Simulation summary

NH₂-terminated α-cristobalite SiO₂(101) (4.9 NH₂/nm²), surface Si atom (bonded to 4 O; 3.0 Å below the surface's top heavy atom; one of 4 alike); PBEsol ΔSCF on r2SCAN+rVV10 geometries (remark: its lab check passed, but had no case like this; one of several forms of this termination; the surface is metastable, as it has a lower form); Si 2p3/2 binding energy (referenced to the vacuum level, calibrated to one measured line): 106.75 eV
gaseous Co(CO)2(NO)(CNMe)⁺, doublet, cation of: dicarbonyl(methyl isocyanide)(nitrosyl)cobalt; ωB97X-D3(BJ); shortest central atom–ligand distance d(Co–C): 1.949 Å; longest Co(center)–C(ligand) distance: 2.010 Å; distance between the central Co atom and a coordinating N atom: 1.814 Å; smallest angle between two Co–C bonds at the same Co atom: 98 °; max. bond angle C-Co-C: 103 °; smallest C–Co–N bond angle: 100 °
a-InGaZnO₄ at a low density of 5.53 g/cm³, Ga atom (bonded to 4 O; 3.39 Å from the defect) at interstitial H (charge -1; as a hydroxyl; nearest metals Zn at 2.4 Å, Zn at 2.5 Å, Zn at 2.6 Å, In at 3.3 Å and Ga at 3.4 Å); r2SCAN (remark: not checked against measurements; a learned potential made the glass; it may ionize in a larger cell; metals trap two of the electrons, and in HSE06 such forms are almost never as stable as charge +1; includes a lasting rearrangement of the glass; without the cell's charged background, about 0.2 eV higher per unit of positive charge; with the core hole its sign may differ); Ga 1s BE shift (initial state only) vs. mean Ga BE of the defect-free film: 0.17 eV; change in the atom's initial-state Ga 1s binding energy on introducing the defect: -0.08 eV
hydroxylated α-Al2O3(0001), with 15.3 bridging OH per nm², B atom (bonded to 3 Br, and to O of the surface) of intact adsorbed BBr3, coverage 0.73 per nm²; HSE06 ΔSCF on r2SCAN+rVV10 geometries (remark: its lab check passed, but had no case like this; a bond of the surface opens); B 1s core ionization energy (relative to the vacuum level of the surface with no adsorbate, calibrated using one experimental peak): 196.86 eV
thermal ALD of Ni2Si on Ni-terminated δ-Ni2Si(100) (axes b < a < c) from NiCp(NO), then Si2Cl6, then H2, doses: 10 Pa for 2 s then 100 Pa for 10 s then 100 Pa for 10 s, with 5 s purges; a mean-field microkinetic model on r2SCAN+rVV10//rev-vdW-DF2 (worse than guessing on published processes) (remark: this model missed its lab check; the precursor already loosens a ligand as it lands; the model has no sink for the precursor's carbon, so any that stays limits growth; a dose's limit may be the assumed depth at some temperatures); ALD window start temperature (temperature scan 50 to 400 °C): 175 °C
a-HfO₂ (6.7 OH/nm²), reaction MoO2Cl2 → MoO2Cl* + Cl* at a full inhibitor layer of acetylacetone (enol) (bound by Hacac + OH* → C5H7O2* + H2O; 3.3 per nm²), 1.19 nm² cell; optB88-vdW//r2SCAN+rVV10 (remark: not checked against measurements; from a constrained structure, not a true saddle; one patch of a glass that a learned potential made; the top may be a constrained point on the way into the layer); transition-state energy referenced to the reactants at infinite separation: 0.20 eV; shift of the transition-state energy by the inhibitor, inhibited less uninhibited surface, each at its best site: 1.72 eV
the reaction CH2CHCC* → CHCHCC* + H* on Al/Co-terminated CoAl(110); optB88-vdW//rev-vdW-DF2 (remark: the same calculation in rev-vdW-DF2 missed its lab check); forward barrier E_a,fwd, referenced to the adsorbed reactant: 0.21 eV
amorphous phase of In-Ga-Zn-O with 4:2:3 cation stoichiometry, O atom (bonded to 3 In and 1 Zn; 2.81 Å from the defect) at interstitial H (charge +1; as a hydroxyl; nearest metals Zn at 2.3 Å, In at 2.6 Å, In at 2.6 Å, Zn at 2.6 Å and In at 3.0 Å); r2SCAN (remark: not checked against measurements; a learned potential made the glass; the structure isn't a minimum in HSE06; includes a lasting rearrangement of the glass; without the cell's charged background, about 0.2 eV higher per unit of positive charge; with the core hole its sign may differ); O 1s BE shift (initial state only) vs. mean O BE of the defect-free film: -0.15 eV; change in the atom's initial-state O 1s binding energy on introducing the defect: 0.08 eV
HfO₂ in the tetragonal P42/nmc phase with 3.12% lanthanum and 3.12% niobium substitution on the cation sublattice, stress-free, one quasi-random Hf30LaNbO64 cell; PBEsol (remark: not checked against measurements; the tetragonal cell is distorted, and is tetragonal only on average); shortest pseudocubic lattice parameter: 5.070 Å; intermediate edge length of the pseudocubic cell: 5.089 Å; longest edge of the pseudocubic cell: 5.210 Å
the gas-phase dissociation HfCl3(OH) → HfCl3 + OH; PBE0-D3(BJ)//ωB97X-D3(BJ) (remark: not checked against measurements); BDE at 0 K: 5.63 eV
RhAl (CsCl prototype), Σ5 (310)[001] symmetric tilt GB, Ti on Al site, one solute atom per 0.84 nm²; r2SCAN (remark: not checked against measurements); minimum segregation energy over all sites, relative to a substitutional site in bulk RhAl (negative if bound): -0.39 eV
Si dangling bond backed by two C and one N near the nitrided SiO2/4H-SiC(11-20) interface, 0.6 Å into the 4H-SiC from interface 2, total charge 0, reaction: Si-H → bare Si + H on a nearby anion; r2SCAN (remark: one path at one site in one model; the same calculation in HSE06 missed its lab check); activation barrier in the forward direction: 3.23 eV; barrier height for the reverse reaction: 1.39 eV; reaction energy ΔE_r (E_FS − E_IS): 1.83 eV
gas-phase reaction Se(iBu)2 → SeH(iBu) + Me2C=CH2; ωB97M-V//PBE0-D3(BJ) (remark: not checked against measurements); one-step activation enthalpy at 298 K: 288.6 kJ mol⁻¹; Δ‡G (one step, 298 K, 1 bar): 283 kJ mol⁻¹; Δ‡G (one step, 500 K, 1 bar): 279 kJ mol⁻¹; Δ‡G (one step, 700 K, 1 bar): 275 kJ mol⁻¹
rock salt-type Al₀.₇₅Sc₀.₂₅N:La (4.17% of cations), stress-free, one quasi-random Al34Sc12La2N48 cell; r2SCAN+rVV10 (remark: this method missed its lab check); ΔE relative to wurtzite: 281.4 meV per formula unit
gallium nitride, silicon substitutional on nitrogen (Si_N), net spin 0 μB at charge +5 and 1 μB at charge +4; r2SCAN (remark: it has rearranged away from the named sites; one charge is never the lowest (negative U); the same atoms are lower as another defect; an unsure charge correction; the carrier changes its orbital on the way; from an extrapolated curve; such barriers missed their lab check, and real ones can be far lower); height of the crossing point above the initial-state minimum in the configuration coordinate diagram, electron capture at q = +5: 0.79 eV
O_i point defect near the interface of a-Al₂O₃ on a-InGaZnO₄, 3.9 Å into the amorphous InGaZnO4 from interface 1, bonded to 1 Ga + 2 O at charge +2, bonded to 1 Ga + 2 In at charge -2; r2SCAN (remark: one site in one model; the glass itself may hold the carrier; the same calculation in HSE06 missed its lab check); Fermi level above the amorphous InGaZnO₄ VBM at which charge states 0 and -2 have equal formation energy: 0.78 eV
CH₂CHNH₂ adsorbed on NiAl(110) exposing both Al and Ni atoms; rev-vdW-DF2 (remark: this method missed its lab check on binding energies); ΔG_ads (harmonic approximation, 200 °C, 10 Pa): 0.50 eV; ΔG_ads (harmonic approximation, 300 °C, 10 Pa): 0.77 eV; ΔG_ads (harmonic approximation, 400 °C, 10 Pa): 1.04 eV
β-gallium oxide, lithium–hydrogen defect pair (Li_Ga–Hᵢ), in its lowest form at each charge; DD-r2SCAN (remark: the supercell may bias an open shell's anisotropy; not checked against measurements); lowest of the three principal elastic dipole components, charge +1, Fermi level pinned to the VBM (positive = lattice dilation): -1.3 eV; elastic dipole tensor, middle principal component, q = +1, E_F at VBM, positive if the defect expands the lattice: 3.3 eV; largest elastic dipole eigenvalue at charge +1, Fermi energy at the valence-band maximum (positive if the lattice expands): 10.4 eV
SiH₄* → SiH₃* + H* on Si-terminated C54-TiSi₂(111) with preadsorbed CH₃CH(CH₃)O at 4.4 nm⁻², 1.36 nm² cell; harmonic transition-state theory on rev-vdW-DF2 (remark: this method missed its lab check on clean surfaces' barriers; the surface itself rearranges; an adsorbed state may be short-lived; the layer has a lower arrangement that the search missed; counts from the reactant's rearranged layer; the top may be too high, as its layer is in a higher form than the reactant's; the search may have missed a lower arrangement of the layer); base-10 logarithm of the per-site reverse rate constant in s⁻¹ at 300 °C and unit coverages: 7.8
isolated Ag adatom on single-layer MoS₂; transition-state theory on PBEsol with r2SCAN+rVV10's prefactor (remark: the same calculation in r2SCAN+rVV10 missed its lab check on barriers; only a scale, as the barrier is under 3 kT); surface-diffusion hop rate per path, lowest-barrier direction, 25 °C: 4.8e+10 s⁻¹; surface-diffusion hop rate per path, lowest-barrier direction, 100 °C: 8.6e+10 s⁻¹; surface-diffusion hop rate per path, lowest-barrier direction, 250 °C: 1.7e+11 s⁻¹; surface-diffusion hop rate per path, lowest-barrier direction, 400 °C: 2.4e+11 s⁻¹
freestanding AlN thin film with (101̄0) orientation and 6 cation layers derived from the wurtzite structure (P63mc), at +2% biaxial strain, bare; r2SCAN on r2SCAN+rVV10 geometries (remark: not checked against measurements); specific surface energy (mean of both faces, relative to the equally strained crystal): 2.1 J/m²; energy relative to the bulk wurtzite (P63mc) phase without strain: 378.0 meV per cation; energy of the equally strained crystal that it was cut from relative to the bulk wurtzite (P63mc) phase without strain: 19.3 meV per cation; magnitude of the vacuum-level offset between the two faces: 0.00 eV
amorphous SiO₂ containing one OH for every six silicon atoms (simulated as Si₃₆O₇₅H₆), one Kr atom, at one cell's bottleneck, centred 0.87 Å from the nearest atom of the undisturbed glass, closest contact Kr to H 2.74 Å; r2SCAN+rVV10 (remark: not checked against measurements; the glass is a bond-switching model); permeation barrier (highest point on the lowest-barrier path through the glass, relative to the free gas): 0.97 eV; activation energy for diffusion, from the most stable site to the top of the easiest path through the glass: 1.20 eV; zero-point contribution to the permeation barrier: 0.01 eV
thermal ALD of TiAl on Al-terminated γ-TiAl(110) from Ti(C6H6)2, then Al(CH3)2Cl, then H2, doses: 10 Pa for 2 s then 100 Pa for 10 s then 100 Pa for 10 s, with 5 s purges; a mean-field microkinetic model on rev-vdW-DF2 (worse than guessing on published processes) (remark: this model missed its lab check; the model has no sink for the precursor's carbon, so any that stays limits growth; saturation is unsure, as dense layers rebuild the surface; no growth of TiAl, with solid TiC favoured; that may be false, as this functional puts deposition too far uphill; not yet steady); net Al gain per ALD cycle at a substrate temperature of 100 °C: 0.0064 atoms/nm²; net Ti gain per ALD cycle at a substrate temperature of 100 °C: 0.00 atoms/nm²
(2×1)-reconstructed Si(100) carrying one H on every dimer atom, 1.18 nm² cell; r2SCAN+rVV10; highest occupied energy level in the top half of the slab with respect to vacuum: -5.22 eV; E_LUMO − E_vac for the upper half of the slab: -3.77 eV